## monoclinic HfO2, B_{i} defect, charge 0, spin 1/2, about C1 symmetry, nucleus: O with 1 B at 1.50 Å and 3 Hf at 2.11 to 2.35 Å, 1.5 Å from the atom with the most spin
PBEsol on HSE06 geometries results
remark: this charge is never the stable one; the sign means little, as η is near 1
¹⁷O quadrupolar coupling constant CQ: -3.38 MHz

## quartz (SiO2) (space group P3_221), B_{Si}-N_{O} pair, charge -1, spin 1/2, about C1 symmetry, nucleus: O with 1 B at 1.47 Å and 1 Si at 1.58 Å, 2.42 Å from the atom with the most spin
r²SCAN on HSE06 geometries results
¹⁷O quadrupolar coupling constant CQ: -5.80 MHz
spin-up minus spin-down electron count in the atom's Voronoi cell: 0.040 electrons